Computed values

Compound  Space group  System  Functional  Result
triclinic Mo₆TiFe₂Rb₂O₂₄  P1̄, No. 2  -  r²SCAN+U  volume 16.4 Å³ per atom
monoclinic SrSiN₂  P2₁/c, No. 14  -  an optimally tuned hybrid (PBE-based, with a spin-orbit correction)  theoretical excess of the least direct gap over the band gap, by the optimally tuned hybrid 0.15 eV
orthorhombic WTa  Cmmm, No. 65  -  r²SCAN  volume 16.8 Å³ per atom
Mn5Ga2Al  I4/mmm  (100) surface  r²SCAN  work function 4.47 eV
CaPbTe2  R-3m  -  r²SCAN+rVV10  formation energy -1.18 eV per atom
orthorhombic Zn₃CuRh₂  Cmmm, No. 65  -  RPBE  adsorption energy of C by RPBE 2.69 eV
orthorhombic YF₃  -  oxygen at an interstitial site  the study of a defect (r²SCAN, against HSE06's band edges)  defect's formation energy in mid-gap, under the growth that favours it 3.37 eV; interstitial's formation energy in mid-gap, from its element 2.27 eV
NiAs-type RhTe  -  (101̄1) surface  r²SCAN+rVV10  work function 4.71 eV
delafossite CuGaO2  R-3m  (01-12) surface  r²SCAN+rVV10  ionization potential 4.94 eV
monoclinic Nb₅TiC₅  C2/m, No. 12  -  r²SCAN  bulk modulus 269 GPa
orthorhombic Ga₃Sr₆O  Cmc2₁, No. 36  -  r²SCAN  shear modulus 9 GPa; Young's modulus 25 GPa
Ti2V4O9  P-3c1  -  r²SCAN+rVV10  shear modulus 94 GPa; Young's modulus 248 GPa